Computed values

compound, space group, case, functional, remark, result
cubic Mg₂Si, -, (001) in-plane biaxial strain of -1.5%, DFT (PBEsol), -, "energy relative to the unstrained cell 4.067 meV/atom; mean in-plane stress, positive in tension -2.108 GPa"
Hf₂Ge, I4/mcm, (001) in-plane biaxial strain of -1.2%, BLYP, -, "energy relative to the unstrained cell 4.829 meV/atom; mean in-plane stress, positive in tension -3.182 GPa"
rock salt CaSe, -, (001) in-plane biaxial strain of +1%, DFT (PBE), -, "energy relative to the unstrained cell 1.585 meV/atom; mean in-plane stress, positive in tension 1.103 GPa"
AlBP₂, R3m, +2% uniaxial deformation along [112̄0], PET-OMat-S (machine-learned potential), -, "energy relative to the unstrained cell 2.955 meV/atom; uniaxial stress, positive in tension 2.976 GPa"
L11 PtCu, -, (0001) in-plane biaxial strain of +3%, PET-MAD-S 1.6 (machine-learned potential), -, "energy relative to the unstrained cell 23.68 meV/atom; mean in-plane stress, positive in tension 8.920 GPa"
ScInN₂, P4/mmm, "under biaxial strain of -3% in the (001) plane, other dimensions fixed", DFT (PBEsol), -, "energy relative to the unstrained cell 35.91 meV/atom; mean in-plane stress, positive in tension -17.21 GPa"
antiperovskite Ca₃NSb, -, "uniaxially strained by +3.6% along [001], zero transverse strain", DFT (PBEsol), -, "energy relative to the unstrained cell 10.71 meV/atom; uniaxial stress, positive in tension 4.144 GPa"
hcp Li, P63/mmc, -1.5% uniaxial strain along [0001], DFT (PBEsol), "doubtful: the k-mesh, or the interpolation on it, may be too coarse", "energy relative to the unstrained cell 0.779 meV/atom; uniaxial stress, positive in tension -0.402 GPa"
cooperite (PtS), -, -0.5% uniaxial deformation along [001], DFT (PBE), -, "energy relative to the unstrained cell 0.287 meV/atom; uniaxial stress, positive in tension -0.973 GPa"
rhombohedral Al₄C₃, -, +1.5% uniaxial deformation along [0001], DFT-LDA, -, "energy relative to the unstrained cell 2.803 meV/atom; uniaxial stress, positive in tension 5.367 GPa"
2H-SiC, -, "[0001], [112̄0] shear strain component = +2.25%", PET-MAD-S 1.6 (machine-learned potential), -, energy relative to the unstrained cell 2.325 meV/atom; shear stress 3.223 GPa
zinc blende ZnS, F4̄3m, +1% uniaxial deformation along [110], Stillinger-Weber (force field), -, "energy relative to the unstrained cell 0.357 meV/atom; uniaxial stress, positive in tension 0.582 GPa"
rock-salt CaTe, Fm-3m, -3% biaxial strain in the (111) plane, vdW-DF, -, "energy relative to the unstrained cell 13.46 meV/atom; mean in-plane stress, positive in tension -2.304 GPa"
cubic SrF₂, Fm3̄m, (001) in-plane biaxial strain of -0.8%, PBE+D3(BJ), -, "energy relative to the unstrained cell 0.959 meV/atom; mean in-plane stress, positive in tension -1.070 GPa"
Al₂AsSb, P4̄m2, (001) in-plane biaxial strain of +1%, DFT (PBE), -, "energy relative to the unstrained cell 1.528 meV/atom; mean in-plane stress, positive in tension 0.882 GPa"
SnGeO₄, I4̄m2, (100) in-plane biaxial strain of -4.5%, rigid-ion Morse (force field), -, "energy relative to the unstrained cell 61.61 meV/atom; mean in-plane stress, positive in tension -20.69 GPa"
zinc-blende InP, F-43m, +1.5% uniaxial strain along [001], Vashishta (force field), -, "energy relative to the unstrained cell 1.094 meV/atom; uniaxial stress, positive in tension 0.939 GPa"
BN, F4̄3m, "uniaxially strained by -3% along [110], zero transverse strain", DFT (PBEsol), -, "energy relative to the unstrained cell 16.75 meV/atom; uniaxial stress, positive in tension -31.24 GPa"
Zn₂STe, P4̄m2, (001) in-plane biaxial strain of +3.6%, PET-OMat-S (machine-learned potential), -, "energy relative to the unstrained cell 13.65 meV/atom; mean in-plane stress, positive in tension 2.331 GPa"
rock salt CaS, Fm3̄m, (111) in-plane biaxial strain of -0.8%, DFT (PBEsol), -, "energy relative to the unstrained cell 1.231 meV/atom; mean in-plane stress, positive in tension -0.958 GPa"
ceria (CeO2), Fm-3m, +2.25% biaxial strain in the (001) plane, PET-OMat-S+D3(BJ) (machine-learned potential), -, "energy relative to the unstrained cell 15.58 meV/atom; mean in-plane stress, positive in tension 8.078 GPa"
parascandolaite (KMgF₃), -, (001) in-plane biaxial strain of +1.6%, r2SCAN+rVV10, -, "energy relative to the unstrained cell 2.716 meV/atom; mean in-plane stress, positive in tension 2.673 GPa"
LaAuGe, P63mc, "+1.5% biaxial strain in the (0001) plane, other dimensions held", DFT (PBE), -, "energy relative to the unstrained cell 7.395 meV/atom; mean in-plane stress, positive in tension 3.034 GPa"
SrAlSiH, P3m1, "under biaxial strain of -2.25% in the (0001) plane, other dimensions fixed", PET-OMat-S (machine-learned potential), -, "energy relative to the unstrained cell 11.01 meV/atom; mean in-plane stress, positive in tension -4.306 GPa"